When tetragonal HfZr2TiO8 (I-42m, No. 121) is calculated with DFT (PBEsol), the m_h* (harmonic average over directions) is 1.572 m_0.
We ran vdW-DF-C09 on tetragonal Li2PdH2 (I4/mmm, No. 139) and found that its ΔE_f is -0.48 eV/atom.
When a sheet of SnPbSSe (-1.5% biaxial strain in its plane) is calculated with revPBE (remark: doubtful), the electron effective mass is 0.16 m_0.
When tetragonal HgPtAs (P4/nmm, No. 129) (at 1.5 GPa) is calculated with DFT (PBE), the cell volume per atom is 19.2 Å^3/atom.
We ran DFT-LDA on monoclinic Se5Te (C2, No. 5) (-3% biaxial strain in the (010) plane) and found that its cell volume per atom is 23.9 Å^3/atom.
When rhombohedral TiSn2Se6 (R-3, No. 148) (-0.5% biaxial strain in the (0001) plane) is calculated with PBE+D3(BJ), the strain perpendicular to the (0001) plane is 0.636 %.
When a two-dimensional (2D) nanosheet of CdBi2Te4 (on the lattice of MnBi2Te4) is calculated with r2SCAN meta-GGA, the ionization potential is 5.33 eV.
We ran r2SCAN meta-GGA on a two-dimensional (2D) nanosheet of SnZrTiS6 and found that its ionization potential is 6.76 eV.